Calculated properties

orthorhombic Ag<sub>4</sub>Cl<sub>2</sub>IBr in Fmm2, no. 42 | GW (G0W0@HSE06) | calculated band-gap energy 2.95 eV
orthorhombic BaYCuTe<sub>3</sub> in Cmcm, no. 63 | B3PW91 | calculated band-gap energy 1.67 eV
monoclinic Ca<sub>2</sub>Sn<sub>4</sub>BiSb<sub>3</sub> in Pm, no. 6 | HSE06 | calculated band-gap energy 0.00 eV
orthorhombic PNS<sub>2</sub>Cl<sub>6</sub> in Immm, no. 71 | GW (G0W0@HSE06) | calculated band-gap energy 4.51 eV